Simulation summary

Formula, Case, Method, Remark, Result
glassy ZrSiO4, "reaction Si-O + NH3 → Si-NH2 + H-O of one molecule with one Si-O bond, average of 3 typical bonds", r2SCAN+rVV10, this method missed its lab check on reaction energies; a learned potential made the glass; the search is unsure in glasses with a metal, ΔEr with respect to the isolated gas molecule and the empty glass host (exothermic if < 0) 0.97 eV
bond cleavage in SiH2I2* yielding SiHI2* and H* on the Co/Si-terminated (100) facet of CoSi decorated with Si adatoms at 13.7 nm⁻², periodic surface cell of 1.17 square nanometres, optB88-vdW//rev-vdW-DF2, not checked against measurements, ΔE of reaction with adsorbates at infinite separation -1.07 eV
the reaction AlH(EtCp)* → AlH* + (EtCp)* on Al-terminated NiAl(100), -, r2SCAN+rVV10//rev-vdW-DF2, "this method puts whole depositions too far uphill; an adsorbate's ring lies on the surface, and has nearly left its metal", ΔE of reaction with adsorbates at infinite separation -0.80 eV
α-cristobalite SiO2(101) with 4.9 single silanols per nm², "reaction O-V(NEtMe)3* → O-VH(NEtMe)2* + MeN=CHMe (β-hydride elimination; following O-H* + V(NEtMe)4 → O-V(NEtMe)3* + HNEtMe; the grafted V is bonded to one O of the surface), 1.63 nm² cell", ωB97M-V//r2SCAN+rVV10 with a CCSD(T) cluster correction, not checked against measurements, "ΔE to the non-interacting products (reaction energy) 2.31 eV; reaction energy to the adsorbed products, before desorption 1.51 eV; desorption energy of the volatile product 0.81 eV"
reaction H2* → 2 H* on Mo(110) precovered with 1.7 PhMe per nm², periodic surface cell of 1.75 square nanometres, r2SCAN+rVV10//rev-vdW-DF2, not checked against measurements; the search may have missed a lower arrangement of the layer, ΔE of reaction with adsorbates at infinite separation -1.20 eV
SiI2OCH(CH3)2* dissociation to SiIOCH(CH3)2* and I* on C54-phase TiSi2(131) with mixed Si/Ti termination (indexed with a < b < c), -, RPBE//rev-vdW-DF2, not checked against measurements, ΔE of reaction with adsorbates at infinite separation -1.18 eV
dissociation of adsorbed cyclo[CH(SiH)CHCHCHCH] into adsorbed cyclo[CH(Si)CHCHCHCH] and adsorbed H on the Si-terminated (210) surface of HfSi (cell axes ordered b < c < a), -, r2SCAN+rVV10//rev-vdW-DF2, not checked against measurements, ΔE of reaction with adsorbates at infinite separation 0.40 eV
AlN(10-10) surface with one NH2 on every surface Al atom and one H on every surface N atom, "etch step *Al + *NH + HCl(g) + H2O(g) → *Al-Cl + *NH-H + H2O(g) (HCl splitting its H-Cl bond over Al and NH, with H2O as the proton's relay), lateral cell size: 0.93 nm²", rev-vdW-DF2//r2SCAN+rVV10, not checked against measurements, reaction energy ΔEr (free reactants → free products) 1.58 eV